Simulation summary

We ran DFT (PBE) on TaVMoSi6 (P2) (-1.2% biaxial strain in the (001) plane) and found that its maximum distance from Si to its first-shell neighbors is 3.244 angstrom and its ε<sub>⊥</sub> (normal to the (001) plane) is 0.621 %.